Simulation summary

Compound, Symmetry, Case, Functional, Remark, Result
In2Ga5P7, R3m, -, DFT (r2SCAN), -, calculated Eg (direct) 1.274 eV
TiWIr6, P4/mmm, -, DFT-PBEsol, -, volume per atom 14.2 A^3/atom
scheelite lutetium niobate, I4_1/a, "under biaxial strain of +1% in the (001) plane, other dimensions fixed", PET-MAD-S 1.6 (machine-learned potential), -, strain energy per atom 2.764 meV atom⁻¹; mean in-plane stress (negative in compression) 3.645 GPa
Mg1 Mo1 Rh2, P4/mmm, -, BLYP, -, DOS near EF (about ±0.2 eV) 0.728 states/eV per atom
Al3 Cd5, P4/mmm, -, PET-OMat-S (machine-learned potential), -, volume per atom 20.9 A^3/atom
Fe4 Ge1 Si3, Im-3m, -, vdW-DF2, -, transverse elastic wave velocity in the polycrystal 2.830 km/s; ΘD (elastic) 418.5 K
Co1 Fe1 Ni4 Ta2, Cmmm, -, PBEsol+SOC, -, DOS near EF (about ±0.4 eV) 0.867 states/eV per atom; highest spin magnetic moment among all atomic sites 1.618 μ_B; maximum absolute local orbital moment 0.071 μ_B
Cu1 La3 N3, P4/mmm, -, PET-OMat-S (machine-learned potential), -, K0 110 GPa
Hf1 N4 Ti1 Zn2, P2/m, -, DFT-PBEsol, -, ΔHf -0.89 eV atom⁻¹
Al1 Co2 Ni1, P4/mmm, -, DFT-PBEsol, -, volume per atom 11.0 A^3/atom
GaCl3, P-1, at 3 GPa, evGW@r2SCAN, -, calculated Eg (direct) 7.206 eV
La1 Pt1 Zn2, R3m, -, WC, doubtful: it includes the strain energy of another functional's geometry, ΔHf -0.61 eV atom⁻¹
Au2 Si2 Sr1, I4/mmm, -, optPBE-vdW, -, minimum optical phonon frequency ω_min at the Γ point (imaginary modes negative) 46.89 cm⁻¹
SrSiO3, Pm-3m, -1.6% uniaxial strain along [110], hybrid DFT (HSE06), -, calculated Eg (direct) 5.424 eV
Ge1 Li2 Mg1 Te4, I-4, "biaxial ε∥ = -1%, (001) plane", DFT (LDA), -, volume per atom 29.9 A^3/atom
famatinite (Cu3SbS4), -, +1% strain applied along the [100] axis, SevenNet-l3i5 (machine-learned potential), -, minimum optical phonon frequency ω_min at the Γ point (imaginary modes negative) 59.50 cm⁻¹
Ag1 Al1 Se4 Zn2, I-42m, -, DFT (r2SCAN), -, "minimum optical phonon frequency ω_min at the Γ point (imaginary modes negative) 46.22 cm⁻¹; orientationally averaged electronic relative permittivity εr,∞ 6.344; orientation-averaged phonon thermal conductivity at room temperature 3.382 W/m-K; lattice thermal conductivity κ⊥ (normal to c) at room temperature 3.490 W/m-K; c-axis phonon thermal conductivity κph at room temperature 3.167 W/m-K; isotopically pure lattice thermal conductivity κ_pure at room temperature, averaged over x, y and z 3.428 W/m-K"
Al4 As1 Sb3, Pmm2, -, DFT (r2SCAN), -, volume per atom 27.7 A^3/atom
LiHgBr3, C2/m, -1% biaxial strain in the (001) plane, PBEsol+D3(BJ), -, strain energy per atom 0.481 meV atom⁻¹; mean in-plane stress (negative in compression) -0.305 GPa
B1 Ga1 Mo2, P6_3/mmc, -, PET-OMat-S (machine-learned potential), -, volume per atom 13.8 A^3/atom
Nb2 Pd1 S4 Se1 Te1, Cm, -, MGGAC, -, DOS near EF (about ±0.4 eV) 0.147 states/eV per atom
Cd2 Na1 S1 Sc1 Se3, Cm, -, DFT-PBEsol, -, "minimum optical phonon frequency ω_min at the Γ point (imaginary modes negative) 41.98 cm⁻¹; orientationally averaged electronic relative permittivity εr,∞ 5.737; long-wavelength refractive index n∞ averaged over polarisation directions 2.395"
AlZr2Au3, P4/mmm, on the lattice of MgZr2Au3, hybrid DFT (HSE06), -, DOS near EF (about ±0.2 eV) 0.573 states/eV per atom
F6 Sr1 V1, R-3m, "biaxial ε∥ = -1%, (11-20) plane", hybrid DFT (HSE06), -, a 7.179 Å; c-axis length 6.853 Å; ρ 4.060 g/cm^3; average nearest-neighbour interatomic distance 1.931 Å; shortest F nearest-neighbour distance 1.825 Å; longest center-to-vertex distance in the F coordination polyhedron 1.847 Å
Ba2 Cl1 Cu1 O2, R-3m, -, DFT (r2SCAN), doubtful: it includes the strain energy of another functional's geometry, ΔHf -2.37 eV atom⁻¹
Al1 Hf1 Zr2, I4/mmm, -, HISS+SOC, -, calculated E_gap 0.00 eV
Ga3AlBP5, Imm2, -, DFT-PBEsol, -, "hole effective mass mh* harmonically averaged over directions 0.252 m_e; shear modulus (VRH average) 58.45 GPa; polycrystalline Young's modulus (Hill) 145.7 GPa; VRH Poisson's ratio 0.247; hardness (Vickers, empirical estimate) 8.827 GPa"
CuAlTe2 (copper aluminum ditelluride), R3m, +3% strain applied along the [1-100] axis, DFT-PBEsol, -, DOS near EF (about ±0.2 eV) 0.106 states/eV per atom; strain energy per atom 4.092 meV atom⁻¹; tension-positive uniaxial stress 1.713 GPa
AuCu I, -, "+2% [100] uniaxial strain, lateral dimensions fixed", hybrid DFT (HSE06), doubtful, strain energy per atom 4.210 meV atom⁻¹
Al2 In1 N4 Sc1, C2/m, "under biaxial strain of +1.6% in the (100) plane, other dimensions fixed", evGW@r2SCAN, -, calculated E_gap 3.66 eV
CdZn3Te4, P-4m2, +0.8% biaxial strain in the (001) plane, SevenNet-0 (machine-learned potential), -, volume per atom 31.3 A^3/atom
Ga2 Ir1, Immm, -, DFT-PBEsol, -, VRH Poisson's ratio 0.289; longitudinal wave velocity of the polycrystalline aggregate 4.912 km/s; transverse elastic wave velocity in the polycrystal 2.676 km/s; ΘD (elastic) 367.2 K